With r²SCAN+rVV10 on r²SCAN geometries, we obtain for one impact of a neutral 75 eV Ar atom on adsorbate-free buckled-dimer Si(100)-p(2×2) surface (incidence along the surface normal, lateral distance 1.79 Å to an Si atom at the top and 0.84 Å to an Si atom 1.4 Å below the top, slab temperature 0 K) (remark: not checked against measurements; the slab is thin for this impact; not converged with the k-mesh; one trajectory, not a mean) a lasting change in total energy on going from the undisturbed target and free incident particle to the relaxed target plus any departed particles at rest of 12.64 eV.